SiH2OH* dissociation to SiHOH* + H* at the (0001) surface of ruthenium was studied in optB88-vdW//rev-vdW-DF2 (remark: the same calculation in rev-vdW-DF2 missed its lab check; a bond is so stretched that an adsorbate may be little more than its pieces), where its activation barrier from the adsorbed reactant equals 0.00 eV.

breakdown of CH2CH already adsorbed on iridium (211) into CH2* and CH* was studied in r2SCAN+rVV10//rev-vdW-DF2 (remark: the same calculation in rev-vdW-DF2 missed its lab check), where its activation barrier from the adsorbed reactant equals 1.18 eV.

conversion of the ring species cyclo[C(CH2)CHCHCHCHCH]* to cyclo[C(CH)CHCHCHCHCH]* with release of H* onto Mo(110) was studied in r2SCAN+rVV10//rev-vdW-DF2 (remark: the same calculation in rev-vdW-DF2 missed its lab check), where its activation barrier from the adsorbed reactant equals 0.87 eV.

breakdown of Al(CH3)3 already adsorbed on rhodium (111) into Al(CH3)2* and CH3* was studied in r2SCAN+rVV10//rev-vdW-DF2 (remark: the same calculation in rev-vdW-DF2 missed its lab check; the slab's lower magnetic state isn't used), where its activation barrier from the adsorbed reactant equals 0.01 eV and its energy of the transition state relative to the gas-phase reactant equals -2.64 eV.